Computed values

When Rb2KAu3Bi2 in R-3m (at 1 GPa) is calculated with PBEsol, the unit cell dimension a is 6.230 Å, the c is 21.95 Å, the density is 8.228 g/cm³, the mean distance to the closest neighbouring atom is 3.073 Å, the minimum first-shell distance around K is 3.925 Å and the longest K bond length in the first coordination shell is 4.086 Å.